DFT results

We ran r2SCAN on In2AgTe3I in #8 and found that its magnetic moment per atom is 0.0 Bohr magnetons per atom.